[PBEsol ΔSCF on r2SCAN+rVV10 geometries] bare monoclinic HfO2(001), surface Hf atom (bonded to 6 O; 0.9 Å below the adsorbate-free surface's top heavy atom) beside reacted H2O2 (split into HO2 (on Hf) and H (on O)), coverage 0.95 per nm² (remark: its lab check passed, but had no case like this; the surface is metastable, as it has a lower form; other products may be lower; less sure for a transition metal in a compound): Hf 4f7/2 core-level shift with respect to the substrate line = 0.07 eV